According to AMSET without the carriers' screening of phonons (r2SCAN's bands fitted to HSE06's, with spin-orbit coupling), monoclinic Bi3AlS6 (space group P21/m) (temperature: 600, bands: hse06, carriers: holes, doping: 19) has a Seebeck coefficient with 10¹⁹ holes per cm³ at 600 K by AMSET of 479 μV/K, a peak power factor with holes at 600 K by AMSET of 3.0 μW/(cm K²), a peak power factor with holes at 600 K by AMSET along the best axis of 5.2 μW/(cm K²), a ratio of the best axis's peak power factor with holes at 600 K by AMSET to the worst axis's at that doping of 22.6 and a peak figure of merit with holes at 600 K for an assumed lattice of 0.17.
At the AMSET, without screening, in r2SCAN with spin-orbit coupling level, As2Te2Se (space group R-3m) (temperature: 600, carriers: holes, doping: 19) shows a Seebeck coefficient with 10¹⁹ holes per cm³ at 600 K by AMSET of 424 μV/K.
According to AMSET without the carriers' screening of phonons (r2SCAN's bands fitted to HSE06's, without spin-orbit coupling), BeCdSi2As4 (space group I-4) (temperature: 600, bands: hse06, carriers: holes, doping: 19) has a Seebeck coefficient with 10¹⁹ holes per cm³ at 600 K by AMSET of 416 μV/K, a peak power factor with holes at 600 K by AMSET of 49.1 μW/(cm K²), a peak power factor with holes at 600 K by AMSET along the best axis of 51.3 μW/(cm K²), a ratio of the best axis's peak power factor with holes at 600 K by AMSET to the worst axis's at that doping of 1.1 and a peak figure of merit with holes at 600 K for an assumed lattice of 1.35.
At the AMSET without the carriers' screening of phonons (r2SCAN's bands fitted to HSE06's, with spin-orbit coupling) level, orthorhombic ordered Mg0.5Zn0.5S (space group Pna21) (temperature: 600, bands: hse06, carriers: holes, doping: 19) shows a Seebeck coefficient with 10¹⁹ holes per cm³ at 600 K by AMSET of 500 μV/K, a peak power factor with holes at 600 K by AMSET of 7.9 μW/(cm K²), a peak power factor with holes at 600 K by AMSET along the best axis of 9.1 μW/(cm K²), a ratio of the best axis's peak power factor with holes at 600 K by AMSET to the worst axis's at that doping of 1.4 and a peak figure of merit with holes at 600 K for an assumed lattice of 0.35.
According to AMSET without the carriers' screening of phonons (r2SCAN's bands fitted to HSE06's, with spin-orbit coupling), Bi2TeS2 (space group R-3m) has a Seebeck coefficient with 10¹⁹ holes per cm³ at 600 K by AMSET of 454 μV/K, a rate at which polar phonons scatter holes in the pure crystal at 600 K of 238.6 per ps, a share of polar phonons in the pure crystal's scattering of holes at 600 K of 85 % and a conductivity with 10¹⁹ holes per cm³ at 600 K by AMSET of 15 S/cm.
At the AMSET, without screening, in r2SCAN with spin-orbit coupling level, tetradymite Bi2Te2S (temperature: 600, carriers: holes, doping: 19) shows a Seebeck coefficient with 10¹⁹ holes per cm³ at 600 K by AMSET of 154 μV/K.
At the AMSET without the carriers' screening of phonons (r2SCAN's bands fitted to HSE06's, without spin-orbit coupling) level, orthorhombic ordered Cd0.25Zn0.75S (space group Pmn21) (temperature: 600, bands: hse06, carriers: holes, doping: 19) shows a Seebeck coefficient with 10¹⁹ holes per cm³ at 600 K by AMSET of 474 μV/K, a peak power factor with holes at 600 K by AMSET of 11.2 μW/(cm K²), a peak power factor with holes at 600 K by AMSET along the best axis of 12.2 μW/(cm K²), a ratio of the best axis's peak power factor with holes at 600 K by AMSET to the worst axis's at that doping of 1.2 and a peak figure of merit with holes at 600 K for an assumed lattice of 0.45.
At the AMSET without the carriers' screening of phonons (r2SCAN's bands fitted to HSE06's, with spin-orbit coupling) level, tetragonal AgGa5Te8 (space group P-42m) shows a Seebeck coefficient with 10¹⁹ holes per cm³ at 600 K by AMSET of 441 μV/K and a rate at which polar phonons scatter holes in the pure crystal at 600 K of 96.3 per ps.
According to AMSET without the carriers' screening of phonons (r2SCAN's bands fitted to HSE06's, with spin-orbit coupling), Mg3Te2Se (space group Cmc21) (temperature: 600, bands: hse06, carriers: holes, doping: 19) has a Seebeck coefficient with 10¹⁹ holes per cm³ at 600 K by AMSET of 471 μV/K, a peak power factor with holes at 600 K by AMSET of 5.1 μW/(cm K²), a peak power factor with holes at 600 K by AMSET along the best axis of 8.4 μW/(cm K²), a ratio of the best axis's peak power factor with holes at 600 K by AMSET to the worst axis's at that doping of 3.2 and a peak figure of merit with holes at 600 K for an assumed lattice of 0.26.
According to AMSET without the carriers' screening of phonons (r2SCAN's bands fitted to HSE06's, without spin-orbit coupling), hexagonal SrZnOSe (space group P63mc) (temperature: 600, bands: hse06, carriers: holes, doping: 19) has a Seebeck coefficient with 10¹⁹ holes per cm³ at 600 K by AMSET of 452 μV/K, a peak power factor with holes at 600 K by AMSET of 6.3 μW/(cm K²), a peak power factor with holes at 600 K by AMSET along the best axis of 8.7 μW/(cm K²), a ratio of the best axis's peak power factor with holes at 600 K by AMSET to the worst axis's at that doping of 5.7 and a peak figure of merit with holes at 600 K for an assumed lattice of 0.29.
According to AMSET without the carriers' screening of phonons (r2SCAN's bands fitted to HSE06's, with spin-orbit coupling), orthorhombic Mg2ZnS3 (space group Cmc21) (temperature: 600, bands: hse06, carriers: holes, doping: 19) has a Seebeck coefficient with 10¹⁹ holes per cm³ at 600 K by AMSET of 494 μV/K, a peak power factor with holes at 600 K by AMSET of 7.3 μW/(cm K²), a peak power factor with holes at 600 K by AMSET along the best axis of 8.7 μW/(cm K²), a ratio of the best axis's peak power factor with holes at 600 K by AMSET to the worst axis's at that doping of 1.3 and a peak figure of merit with holes at 600 K for an assumed lattice of 0.32.
At the AMSET without the carriers' screening of phonons (r2SCAN's bands fitted to HSE06's, without spin-orbit coupling) level, tetragonal Ba2InO3I (space group P4/nmm) (temperature: 600, bands: hse06, carriers: holes, doping: 19) shows a Seebeck coefficient with 10¹⁹ holes per cm³ at 600 K by AMSET of 470 μV/K, a peak power factor with holes at 600 K by AMSET of 2.4 μW/(cm K²), a peak power factor with holes at 600 K by AMSET along the best axis of 3.6 μW/(cm K²), a ratio of the best axis's peak power factor with holes at 600 K by AMSET to the worst axis's at that doping of 19.2 and a peak figure of merit with holes at 600 K for an assumed lattice of 0.13.